{"compound": "ZrSi2", "space_group": "Cmcm", "system": "Au migration by the vacancy mechanism, on Si's site, paired with a vacancy of Si, axes c < a < b", "method": "r2SCAN", "Bader atomic charge of gold in the transition-state configuration [e]": -1.08, "local magnetic moment on Au in the transition state [μB]": 0, "transition-state relaxation volume [Å^3]": 3.2, "d_min(Au-Si) at the TS [angstrom]": 2.57, "d_min(Au-Zr) at the TS [angstrom]": 2.88}